Calculated properties

compound & space group & case & method & remark & Na–O nearest-neighbour bond length for charge +1 [Å] & off-centre displacement of the Na atom at charge +1 [Å] & Na–O nearest-neighbour bond length for charge -1 [Å] & off-centre displacement of the Na atom at charge -1 [Å] & Na–O nearest-neighbour bond length for charge -2 [Å] & off-centre displacement of the Na atom at charge -2 [Å] \\
\hline
monoclinic HfO2 & P21/c & Na on Hf's site & r2SCAN meta-GGA & this charge state isn't settled & 2.04 & 0.69 & 2.18 & 0.21 & 2.20 & 0.06 \\